Computed values

With PET-OMat-S (machine-learned potential), we obtain for Ti2NiTe4 in C2/m a G_H of 32.26 GPa, an E_VRH of 82.66 GPa, a Poisson's ratio ν_H in the Hill approximation of 0.281, a v_L (polycrystal) of 3.927 km s⁻¹, a polycrystalline shear wave velocity of 2.167 km s⁻¹ and an elastic Debye temperature θ_D of 253.0 K. With r²SCAN, we obtain for RuNiF6 in P312 (-3% axial strain along [1-100] at fixed cross-section) a magnetic moment of 0.5 Bohr magnetons per atom. With PBEsol, we obtain for HfCoGe2 in P4/nmm a c33 of 200.9 GPa, a c44 of 103.2 GPa, a Poisson's ratio ν_H in the Hill approximation of 0.256, a v_L (polycrystal) of 4.985 km s⁻¹, a polycrystalline shear wave velocity of 2.855 km s⁻¹ and an elastic Debye temperature θ_D of 380.2 K. Calculations on nitronium nitrate (nitric anhydride) in P63/mmc with r²SCAN+D3(BJ) (remark: doubtful) yield a direction-averaged hole mass m_h (harmonic mean) of 3.193 mₑ.